First-principles data

When Si on C's site (charge +1; spin moment 1 μB; 6.4 Å into the 4H-SiC from the interface at the Si face (0001) of 4H-SiC; nearest its centre are Si at 0.0 Å, Si at 2.2 Å and Si at 2.2 Å) in a stack of SiO2 on the polar faces of 4H-SiC is calculated with PBEsol on HSE06 geometries (remark: atoms' shifts narrowly missed their lab check; one small model of the interface; not converged with the cell's size), the defect-induced C 1s core-level binding energy shift (initial-state approximation, single atom at 3.1 Å from the defect centre, highest-valued of 4 groups there) is 0.67 eV, the initial-state C 1s binding-energy shift caused by the defect (mean over 2 atoms 3.2 Å from the defect's centre, the 4th highest in value of 4 sorts there) is 0.33 eV, the initial-state ΔBE(C 1s) due to the defect (single atom, 3rd highest ΔBE of 4 site types 3.2 Å from defect center) is 0.39 eV, the defect-induced initial-state C 1s binding-energy shift for one atom 3.2 Å from the defect center (2nd highest value among 4 site types at that distance) is 0.45 eV, the initial-state C 1s binding-energy shift caused by the defect (mean over 2 atoms 3.2 Å from the defect's centre, the highest in value of 4 sorts there) is 0.59 eV and the defect-induced initial-state ΔE_B(C 1s) for one atom at a distance of 3.3 Å from the defect center is 0.41 eV.